According to HSE06-D3(BJ)//r²SCAN+rVV10, the reaction O-H* + HfCl4 → O-HfCl3* + HCl at a full inhibitor layer of butyltrihydroxysilane (bound by Si(nBu)(OH)3 + OH* → SiC4H11O3* + H2O; 4.2 per nm²) on amorphous HfO2 with 6.7 OH per nm² (1.19 nm² cell) (remark: not checked against measurements; one patch of a glass that a learned potential made; other bonds change too; the reference layer relaxed to a lower form) has an overall reaction energy, separated reactants to separated products of 0.03 eV.